Computed values

| Compound | Space group | Method | Result |
|---|---|---|---|
| GeO | Imm2 | r2SCAN+rVV10 | field gradient Vzz (Ge) -16.8 ×10²¹ V/m²; field gradient's asymmetry (Ge) 0.25; quadrupole coupling size (Ge) 79.5 MHz; highest NQR line (Ge) 13.2 MHz; field gradient Vzz (O) -8.62 ×10²¹ V/m²; field gradient's asymmetry (O) 0.18 |
| Br₈In₂NaTl | R32 | r2SCAN+rVV10 | field gradient Vzz (Na) -0.39 ×10²¹ V/m²; field gradient's asymmetry (Na) 0.00; quadrupole coupling size (Na) 0.976 MHz; highest NQR line (Na) 0.488 MHz; field gradient Vzz (Tl) -1.49 ×10²¹ V/m²; field gradient's asymmetry (Tl) 0.00 |
| AsSe₂Y₃ | P-3m1 | r²SCAN | field gradient Vzz (As) 1.42 ×10²¹ V/m²; field gradient's asymmetry (As) 0.00; quadrupole coupling size (As) 10.7 MHz; highest NQR line (As) 5.34 MHz; field gradient Vzz (Se) -0.70 ×10²¹ V/m²; field gradient's asymmetry (Se) 0.00 |
| Ba₂GaO₅Sc | Imma | r²SCAN | field gradient Vzz (Ba) 10.3 ×10²¹ V/m²; field gradient's asymmetry (Ba) 0.52; quadrupole coupling size (Ba) 58.9 MHz; highest NQR line (Ba) 30.8 MHz; field gradient Vzz (Sc) 4.95 ×10²¹ V/m²; field gradient's asymmetry (Sc) 0.24 |